First-principles data

At the MS2 level, cubic Laves phase YIr$_2$ shows a D(E) averaged from about 0.4 eV below to about 0.4 eV above E$_F$ of 0.770 states/eV per atom.

At the LDA (VWN) level, ordered Ba$_{0.5}$Sr$_{0.5}$F$_2$ (R$\bar{3}$m) shows an electron band mass of 0.49 m_e.

At the PBEsol level, a silver dopant on a nickel site (AgNi) in TbYNi$_4$ (F$\bar{4}$3m) (Ag doping level: 25%) shows a D(E) averaged from about 0.4 eV below to about 0.4 eV above E$_F$ of 1.465 states/eV per atom, a spin polarization around the Fermi energy of -58.24 %, a total spin magnetic moment of the cell of 5.793 Bohr magnetons and a maximum local spin moment of 5.731 Bohr magnetons.

According to PBE, neutral nitrogen on the aluminum site (NAl) in Ti$_2$AlN MAX phase (32 atoms/cell) has a D(E) averaged from about 0.4 eV below to about 0.4 eV above E$_F$ of 0.496 states/eV per atom.

According to LDA, As substituting for S (site 5 of 5) in Zn6S5Se (P3m1) (1 in 20) (remark: doubtful: it includes the strain energy of another functional's geometry) has an energy of substitution of 2.71 eV.

According to r2SCAN, ordered Sc$_{0.75}$Al$_{0.25}$N (R$\bar{3}$m) has a volume of 10.6 A^3/atom.

At the PBE+D4 level, a film with its surfaces parallel to the (001) planes of Mg$_2$Ag (around 10 angstroms thick, outermost magnesium swapped out for zinc) (remark: doubtful) shows a D(E) averaged from about 0.2 eV below to about 0.2 eV above E$_F$ of 0.315 states/eV per atom.

According to r2SCAN, the (111) surface of LuGa3 (Pm-3m) (9.6 Å film) has a mean NN distance of 2.869 angstrom, a slab thickness between the outermost nuclei of 7.510 angstrom and a closest atom–atom distance of 2.819 angstrom.

According to LDA, a two-dimensional (2D) nanosheet of 2H-tin(IV) sulfide (2-layer) has a hole effective mass (harmonic mean over directions) of 0.428 m_e.

At the r2SCAN+D4 level, cubic spinel zinc indate (remark: doubtful) shows a hole effective mass (harmonic mean over directions) of 1.661 m_e.

According to LDA, Ag substituting for Cu in NiCuAl2 (P4/mmm) (12.5% Ag) has a D(E) averaged from about 0.4 eV below to about 0.4 eV above E$_F$ of 0.234 states/eV per atom.

At the LDA level, the (001) surface of rutile MgF2 (P42/mnm) (7.7 Å film) shows an ionization energy of 7.89 eV.

According to HSE06, the (010) GeSn$_2$N$_4$ surface (P2$_1$/m) (t$_{film}$ = 8.3 Å) has a calculated minimum direct energy gap of 1.077 eV.

At the Stillinger-Weber (force field) level, ordered Zn$_{0.5}$Hg$_{0.5}$S (P$\bar{4}$m2) shows a formation energy referenced to the F$\bar{4}$3m phases of ZnS and HgS of 15.76 meV/atom.

According to PET-MAD-S 1.6 (machine-learned potential), hexagonal antiperovskite Ba$_3$NBi has a volume of 34.4 A^3/atom.

At the PBEsol level, an arsenic dopant on a carbon site (AsC) (site 3 of 4) in ordered Si$_{2.5}$Ge$_{0.5}$C$_2$ (Cm) (substituted fraction x = 1/12) shows a D(E) averaged from about 0.4 eV below to about 0.4 eV above E$_F$ of 0.142 states/eV per atom.

According to SevenNet-l3i5+D3(BJ) (machine-learned potential), neutral scandium on the indium site (ScIn) in ordered Sc$_{0.5}$In$_{0.25}$Al$_{0.25}$N (R$\bar{3}$m) (32-atom host supercell, chemical potentials taken from the elemental phases) has a formation energy E$_f$ of -4.72 eV.

According to PBEsol, the (110) face-centered cubic nickel surface (t$_{film}$ = 7.3 Å) has a γ$_{surf}$ of 2.70 J m-2. Experiment gives Ni (Fm-3m) a mean surface energy of 2.28 J/m² (solid-vapor surface).

According to r2SCAN, ordered NiGa$_{0.5}$Al$_{0.5}$ (Fm$\bar{3}$m) has a volume of 11.8 A^3/atom.

At the PBE level, Hf$_3$P$_2$S$_3$ (P$\bar{6}$2m) shows a D(E) averaged from about 0.4 eV below to about 0.4 eV above E$_F$ of 0.173 states/eV per atom.

According to PBEsol, Cu$_2$GaBS$_4$ (I$\bar{4}$) has a formation energy of -0.51 eV per atom.

At the PBEsol level, the (110) Nb$_2$Cr$_2$CN surface (P4mm) (t$_{film}$ = 6.4 Å) (remark: doubtful) shows a WF of 4.13 eV.

According to LDA, Mn$_2$Al$_2$PbGe (P4mm) has a unit-cell parameter a of 3.976 angstrom and a c of 5.941 angstrom.

According to PBEsol, Ta (tantalum metal) (Im$\bar{3}$m) has a D(E) averaged from about 0.2 eV below to about 0.2 eV above E$_F$ of 1.355 states/eV per atom and an average v$_F$ of 5.895 10⁵ m/s.